Computed values

Cd5HgSe3Te3 (P3m1)
functional: PET-MAD-S 1.6+D3(BJ) (machine-learned potential)
bulk modulus B: 43 GPa

tetragonal CaPtP (No. 109)
functional: HSE06
bulk modulus B: 107 GPa

cubic Ni3PtN (No. 221)
functional: HSE06
bulk modulus B: 235 GPa

hexagonal CsSrCO3F (No. 187)
functional: vdW-DF2
bulk modulus B: 45 GPa

orthorhombic TiWIrAl3 (No. 38)
functional: PBEsol
bulk modulus B: 179 GPa

tetragonal CuAg2In (No. 139)
functional: MACE-MPA-0 (machine-learned potential)
bulk modulus B: 81 GPa

trigonal Cd2Sn4Se5Te (No. 156)
functional: MACE-MPA-0 (machine-learned potential)
bulk modulus B: 46 GPa

rhombohedral CdZn4S2Te3 (No. 160)
functional: MACE-MPA-0+D3(BJ) (machine-learned potential)
bulk modulus B: 52 GPa

orthorhombic Mg3HfZr2Ni6 (No. 71)
functional: PET-OMat-S (machine-learned potential)
bulk modulus B: 121 GPa

orthorhombic Li2CdGeS2Te2 (No. 42)
functional: PET-MAD-S 1.6 (machine-learned potential)
bulk modulus B: 34 GPa

Li2InAlSeS3 (Cm)
functional: PET-MAD-S 1.6 (machine-learned potential)
bulk modulus B: 45 GPa

rhombohedral In7As2Sb5 (No. 160)
functional: PET-OMAD-S+D3(BJ) (machine-learned potential)
bulk modulus B: 48 GPa

ScPt2Zn (P4/mmm)
functional: PET-OMAD-S (machine-learned potential)
bulk modulus B: 158 GPa

orthorhombic Mg2ZnCd2O5 (No. 44)
functional: PBEsol
bulk modulus B: 116 GPa

orthorhombic SrCaPt2Al (No. 44)
functional: PBEsol
bulk modulus B: 79 GPa

tetragonal TiNbCN (No. 123)
functional: PET-OMAD-S (machine-learned potential)
bulk modulus B: 279 GPa

monoclinic La4PdPtSi6 (No. 5)
functional: MACE-MPA-0 (machine-learned potential)
bulk modulus B: 88 GPa

orthorhombic Cd7S4Se3 (No. 44)
functional: PET-MAD-S 1.6 (machine-learned potential)
bulk modulus B: 55 GPa

tetragonal Ag2CuGeS4 (No. 82)
functional: PBEsol
bulk modulus B: 76 GPa

monoclinic K2PbZrTe4 (No. 10)
functional: PBEsol
bulk modulus B: 29 GPa

monoclinic Li4BaSr3P4 (No. 12)
functional: LDA
bulk modulus B: 50 GPa

cubic Li9NTe3 (No. 221)
functional: PBEsol
bulk modulus B: 37 GPa

tetragonal Ti2WCu (No. 123)
functional: PBEsol
bulk modulus B: 163 GPa

trigonal Mg3Zn2 (No. 164)
functional: PET-MAD-S 1.6 (machine-learned potential)
bulk modulus B: 50 GPa